Calculated properties

compound & system & theory & remark & shortest Ta–Ta bond length [Å] & longest Ta–Ta bond length [Å] & substrate–adsorbate bond distance d(Ta–Cl) [Å] \\
\hline
adsorbate-free Ta(110) & surface Ta atom (bonded to 10 Ta, and to Cl of the adsorbate; level with the adsorbate-free surface's top heavy atom; one of 4 alike) beside the adsorbed product of the step HfCl4 → HfCl3* + Cl*, coverage = 0.81/nm2 & r2SCAN+rVV10 & the product may have lower forms & 2.72 & 3.49 & 2.52 \\